Calculated properties

[PBEsol+SOC] BaTiF6 (R-3m), +2.4% uniaxial strain along [11-20]: theoretical band gap E_g = 4.6 eV
[OFR2] tetragonal dipotassium monoxide (P4_2/mnm): theoretical band gap E_g = 0.6 eV
[DFT (LDA)] orthorhombic calcium gold silver germanide CaAuAgGe2 (F222): theoretical band gap E_g = 0.0 eV
[r²SCAN-L] L12 PdCu3, at a pressure of 3 GPa: theoretical band gap E_g = 0.0 eV; vs experiment: PdCu3 (Fm-3m) at ambient pressure: band gap = 0 eV (a metal, no gap)
[hybrid DFT (HSE06)] tetragonal ordered Cs0.5K1.5Te (P-4m2), lattice parameters set to CsK3Se2 values: theoretical band gap E_g = 2.9 eV
[hybrid DFT (HSE06)] rhombohedral ordered Sc0.5Al0.5N (R3m), at a pressure of 12 GPa: theoretical band gap E_g = 4.2 eV
[hybrid DFT (HSE06)] rhombohedral Hf2CSn (R3m): theoretical band gap E_g = 0.0 eV
[DFT-PBEsol] tetragonal Fe-Mn-Ni compound FeMnNi (I4mm) (remark: doubtful): theoretical band gap E_g = 0.0 eV
[r²SCAN0+SOC] tetragonal Ba4SbBiO (I4mm): theoretical band gap E_g = 1.6 eV
[WC] monoclinic ordered Sc0.75Al0.25N (C2/m), +1.5% (001) biaxial strain, out-of-plane dimension fixed: theoretical band gap E_g = 0.2 eV
[PBEsol+SOC] Ra2YMoO6 (Fm-3m): theoretical band gap E_g = 0.0 eV
[hybrid DFT (HSE06)] monoclinic CaTlSbBr2Cl4 (C2), [001] axis strained uniaxially by +1.5%: theoretical band gap E_g = 3.7 eV